First-principles data

1. LiZn$_{2}$AlS$_{4}$ (space group #121): vdW-DF-cx hole eff. mass (directional harmonic avg.) 0.702 m₀
2. Ca2YAuO6 (space group Fm-3m): r2SCAN (remark: doubtful) hole eff. mass (directional harmonic avg.) 2.011 m₀
3. magnesium tungstate (space group #63): r2SCAN hole eff. mass (directional harmonic avg.) 1.423 m₀
4. In2GeS (space group I-42d): r²SCAN+SOC hole eff. mass (directional harmonic avg.) 0.674 m₀